RPBE on rescaled r²SCAN geometries run on cubic Ir [Fm3̄m, No. 225], brittle cleavage along a (111) sheet of Zn solutes occupying Ir lattice sites, Zn coverage 3.91 atoms nm⁻² or 1 per 4 primitive 1×1 cells, no net cell charge, cleavage through a 2.22 Å interlayer gap (remark: not checked against measurements) finished: change in rigid work of separation per Zn atom relative to the pure crystal = -0.22 eV, critical stress σ_c for rigid cleavage, estimated at the r²SCAN peak-stress opening = 34.6 GPa, peak traction change Δσ_max/σ_max,0 relative to the pure crystal (estimated at the r²SCAN peak opening) = -7.1 %